Computed values

Calculations on tetragonal Bi3Ba6O2 in #139 with r²SCAN+rVV10 yield a PDOS(EF) of barium 5d orbitals per eV per atom of Ba of 0.18, a PDOS(EF) of bismuth 6s orbitals per eV per atom of Bi of 0.003, a PDOS(EF) of bismuth 6p orbitals per eV per atom of Bi of 1.48 and a PDOS(EF) of oxygen 2p orbitals per eV per atom of O of 0.048.